DFT results

In on Hf's site near the interface of amorphous HfO2 on amorphous In2O3 (1.3 Å into the amorphous HfO2 from interface 1, at a site bonded to 6 O) was studied in TASK (remark: one site in one model; shallow levels aren't counted), where its stable charge with the Fermi level at the VBM of amorphous In2O3 equals 1 e and its stable charge with the Fermi level at the CBM of amorphous In2O3 equals -1 e.